Computed values

According to GGA-PBEsol, L10 GaMn(1 0 1) (13.1 Å film) (remark: doubtful: it includes the strain energy of another functional's geometry) has a surface energy of 1.7 J/m2.
According to PET-OMat-S (machine-learned potential), gold on the cadmium site in greenockite (CdS) (1 in 18) has a substitution energy of 1.9 eV.
At the WC level, Al substituting for Ga in Be4ReGa in F-43m (1 in 4) (remark: doubtful: it includes the strain energy of another functional's geometry) shows a substitution energy of -0.8 eV.
According to GGA-PBEsol, indium on the germanium site in a sheet of GaGeSbTe4 (1 in 4) has a density of states within about 0.4 eV of the Fermi level of 0.375 states/eV per atom.
At the GGA-PBE level, the (11-20) surface of InBP2 in R3m (5.4 Å film) shows an ionization energy of 4.1 eV.
According to r²SCAN, a neutral missing silver atom (site 2 of 2) in monoclinic Ag4CdO4Sr in C2 (30-atom cell, from the pure elements) (remark: doubtful: it includes the strain energy of another functional's geometry) has a defect formation energy of 1.2 eV.
According to GGA-PBEsol, orthorhombic MoOS8W2 in Cmmm has a density of 3.901 g/cm³, a mean distance to the nearest neighbour of 2.265 Å, a lattice constant a of 9.064 Å, a lattice constant b of 15.61 Å, a lattice constant c of 4.430 Å and a mean distance from O to its 2 nearest neighbours of 2.215 Å.
At the GGA-PBEsol level, hexagonal C2MoTa in P-6m2 shows a density of states within about 0.2 eV of the Fermi level of 0.510 states/eV per atom, a mean Fermi velocity of 3.673 10⁵ m/s, a shear modulus (Hill average) of 190.6 GPa, a Young's modulus (Hill average) of 481.7 GPa, an elastic constant C11 of 566.0 GPa and an elastic constant C12 of 228.3 GPa.
According to GGA-PBEsol, monoclinic Ba4Cl3I5 in Pm has a hole mass (harmonic mean over directions) of 0.956 m_e.
According to HSE06@PBE, rhombohedral Ag2Cl6Re in R-3 has a calculated band gap of 2.3 eV.
According to GGA-PBEsol, the (100) surface of TiTaCo2Si2 in Pmn21 (7.3 Å film) has a mean distance to the nearest neighbour of 2.328 Å, a distance between the film's outermost nuclei of 5.864 Å and a shortest distance between two atoms of 2.234 Å.
At the r²SCAN level, the (11-20) surface of Cr2SbTe in P-6m2 (6.0 Å film) shows a net moment of 1.8 μB/atom.
When O2Si (amorphous) is measured, the electron affinity is 0.9 eV (298 K). At the RPBE level, rutile-type O2Si(1 0 0) (10.6 Å film) shows an electron affinity of 3.9 eV.
At the GGA-PBEsol level, rhombohedral N2SiZn(11-20) in R3m (7.6 Å film) shows an ionization energy of 5.6 eV.
At the GGA-PBEsol level, the (001) surface of orthorhombic NaO4Cl in Cmcm (10.7 Å film) shows a mean distance to the nearest neighbour of 1.608 Å, a distance between the film's outermost nuclei of 9.513 Å and a shortest distance between two atoms of 1.444 Å.
According to HSE, indium on the silicon site (site 4 of 10) in trigonal GeSi5 in P3m1 (10% In) has a calculated gap between filled and empty levels of 0.000 eV.
According to r²SCAN, germanium on the gallium site (next to 8 Ga, 3 W and 1 Zr) in monoclinic Ga6WZr in C2/m (16.7% Ge) has a density of states within about 0.4 eV of the Fermi level of 0.404 states/eV per atom.
According to GGA-PBEsol, magnesium on the silicon site (site 4 of 9) in rhombohedral GeSi9 in R3m (1 in 36) (remark: doubtful) has a net spin moment of the cell of 0.142 μB and a largest spin moment on one atom of 0.017 μB.
At the GGA-PBE level, the (110) surface of CsKMnH6 in F-43m (12.0 Å film) shows an electron affinity of 2.9 eV.
According to GGA-PBE, tetragonal Cu2TiZr in P4/mmm has a volume of 16 Å³/atom.
At the GGA-PBE level, rhombohedral PbSi6Sn(11-20) in R3m (4.1 Å film) shows a mean distance to the nearest neighbour of 2.464 Å, a distance between the film's outermost nuclei of 2.538 Å and a shortest distance between two atoms of 2.344 Å.
At the GGA-PBE level, a neutral Ge vacancy (site 2 of 2) in Ge3N4 in P31c (28-atom cell, N-rich) shows a defect formation energy of 8.9 eV.
At the r²SCAN level, the (001) surface of TiAl2 in Cmcm (9.4 Å film) shows a density of states within about 0.2 eV of the Fermi level of 0.685 states/eV per atom.
According to GGA-PBEsol, orthorhombic Ga2HfZr3 in Fmm2 has a volume of 20 Å³/atom.